Calculated properties

r²SCAN+rVV10 run on unsupported (110) nanosheet comprising 8 cationic layers of m-ZrO2 (P21/c), HCl adsorbed on both faces, 3 per 39 Å² on each (remark: not checked against measurements; sensitive to the arrangement of H; the k-mesh can miss a band edge) finished: electron affinity from the bulk CBM, averaged over both surfaces = 4.69 eV
one-shot HSE06 on r²SCAN+rVV10 orbitals and geometries run on unsupported (101) nanosheet comprising 5 cationic layers of m-HfO2 (P21/c), pristine surface (remark: not checked against measurements; the k-mesh can miss a band edge) finished: depth of the bulk conduction band minimum below the higher of the two surface vacuum levels = 2.39 eV, electron affinity from the bulk CBM at the surface with the lower vacuum level = 1.66 eV
HSE06 on r²SCAN+rVV10 geometries run on unsupported (010) nanosheet comprising 6 cationic layers of m-Hf0.5Zr0.5O2 (P21/c), alternating Hf and Zr planes, 1 H2O adsorbed per 27 Å² cell on each surface (remark: not checked against measurements; sensitive to the arrangement of H; the k-mesh can miss a band edge) finished: depth of the bulk conduction band minimum below the higher of the two surface vacuum levels = 2.47 eV, electron affinity from the bulk CBM at the surface with the lower vacuum level = 2.24 eV